chlorinated monoclinic HfO2(-111), with 9.2 Cl per nm², reaction Hf(C2H5)2* + 2 Cl* → Hf vacancy + HfCl2(C2H5)2(g) at a top Hf atom (originally bonded to 4 O and 3 Cl), 1.31 nm² cell; r2SCAN+rVV10 (remark: not checked against measurements; includes the strain of a crowded layer; may include a rearrangement of the surface); etch product desorption energy: 1.83 eV